First-principles data

Task: estimate the rev-vdW-DF2 result for the reaction MeCpH* → (MeCp)* + H* on Hf/N-terminated HfN(100) (MeCpH: 1-methylcyclopentadiene).
Answer: C-H distance in the transition state (breaking bond) 1.57 Å, magnitude of the transition state's imaginary frequency (rigid slab) 834 cm-1, net Bader charge on the adsorbate in the transition state -1.12 e and zero-point correction to the forward barrier -0.14 eV

Task: estimate the rev-vdW-DF2 result for the reaction NiCp(NO)* → Ni(cyclo[CCHCHCHCH])(NO)* + H* on Ni-terminated δ-Ni2Si(100) (axes b < a < c) precovered with 7.6 H per nm² (1.05 nm² cell) (remark: the barrier may be too high, as the path starts above the reactants' lowest state; the layer rearranges into a higher form than its reference, and a lower one may exist).
Answer: C-H distance in the transition state (breaking bond) 1.88 Å, magnitude of the transition state's imaginary frequency (rigid slab) 580 cm-1, net Bader charge on the adsorbate in the transition state -0.63 e and zero-point correction to the forward barrier -0.18 eV

Task: estimate the rev-vdW-DF2 result for CH3CO* dissociation to CH2CO* + H* at the (111) surface of platinum.
Answer: C-H distance in the transition state (breaking bond) 1.47 Å, magnitude of the transition state's imaginary frequency (rigid slab) 729 cm-1, net Bader charge on the adsorbate in the transition state 0.10 e and zero-point correction to the forward barrier -0.15 eV

Q: What does rev-vdW-DF2 give for the reaction MoHCp(CO)3* → MoH(cyclo[CCHCHCHCH])(CO)3* + H* on Mo(110) precovered with 11.4 H per nm² (1.75 nm² cell) (remark: the barrier may be far too high, as the path may not begin at the reactant's lowest pose)?
A: The C-H distance in the transition state (breaking bond) is 1.58 Å, the magnitude of the transition state's imaginary frequency (rigid slab) is 901 cm-1, the net Bader charge on the adsorbate in the transition state is -2.55 e and the zero-point correction to the forward barrier is -0.11 eV.